Calculated properties

tetragonal zirconium nitride (Zr₈N₅) (P4̄m2, tetragonal), single mercury impurity atom / PBEsol / heat of solution of Hg on Zr's site 2.38 eV / heat of solution of Hg on Zr's site at saturation 3.16 eV / change of volume by one atom of Hg on Zr's site 1.8 Å³